{"formula": "Ru(0001)-(1×1)-H with H in all fcc hollows", "case": "surface Ru atom (bonded to 2 H and 9 Ru, and to C of the adsorbate; 0.2 Å above the adsorbate-free surface's top heavy atom) beside reacted hexafluorobutadiene (turned into C4HF6 (with H from the slab, on Ru)), coverage 0.99 × 10¹⁴ cm⁻²", "xc": "r2SCAN+rVV10", "remark": "other products may be lower", "shortest bond length Ru-H [Å]": 1.78, "longest bond length Ru-H [Å]": 1.80, "shortest bond length Ru-Ru [Å]": 2.62, "longest bond length Ru-Ru [Å]": 2.81, "bond length Ru-C (to the adsorbate) [Å]": 2.25}